{"formula": "fluorinated wurtzite ZnO(10-10) (F coverage 11.9 nm⁻²)", "case": "surface Zn atom (bonded to 2 O and 2 F, and to F of the adsorbate; 2.7 Å below the adsorbate-free surface's top heavy atom) beside reacted ClF3 (split into ClF2 (on O and Zn) and F (on Zn)), surface concentration Γ = 0.75 nm⁻²", "xc": "HSE06 ΔSCF on r2SCAN+rVV10 geometries", "remark": "its lab check passed, but had no case like this; the surface is metastable, as it has a lower form; its calibration, in a metal, may not carry over; other products may be lower", "core-level Zn 2p3/2 binding energy (from the vacuum level of the adsorbate-free surface, calibrated to one measured line) [eV]": 1029.16}